{"compound": "BaY2O4", "space_group": "Pnma", "method": "DD-r2SCANH with spin-orbit coupling", "Eg^dir − Eg (DD-r2SCANH) [eV]": 0.00}
{"compound": "CrC16S7F48", "space_group": "P1", "method": "DD-r2SCANH", "Eg^dir − Eg (DD-r2SCANH) [eV]": 0.00}
{"compound": "InGa3Te4", "space_group": "No. 160", "method": "DD-r2SCANH with spin-orbit coupling", "Eg^dir − Eg (DD-r2SCANH) [eV]": 0.08}
{"compound": "Li3Cu(C6H4O3N)4·4H2O", "space_group": "No. 1", "method": "DD-r2SCANH with spin-orbit coupling", "Eg^dir − Eg (DD-r2SCANH) [eV]": 0.00}
{"compound": "LiCu2PS4", "space_group": "Pmn21", "method": "DD-r2SCANH with spin-orbit coupling", "Eg^dir − Eg (DD-r2SCANH) [eV]": 0.08}
{"compound": "Li2Cr2O7", "space_group": "No. 15", "method": "DD-r2SCANH", "Eg^dir − Eg (DD-r2SCANH) [eV]": 0.09}
{"compound": "Cd2Ga2Te5", "space_group": "C2", "method": "DD-r2SCANH with spin-orbit coupling", "Eg^dir − Eg (DD-r2SCANH) [eV]": 0.00}
{"compound": "PbSnI6", "space_group": "No. 164", "method": "DD-r2SCANH with spin-orbit coupling", "Eg^dir − Eg (DD-r2SCANH) [eV]": 0.00}